DFT results

BaNi2S4 (P21/m) | HSE06 | computed direct gap E_g^dir: 2.16 eV | computed E_g^SOC: 1.97 eV
C13H16O3Si (Cc) | HSE06 | computed direct gap E_g^dir: 3.91 eV | computed E_g^SOC: 3.89 eV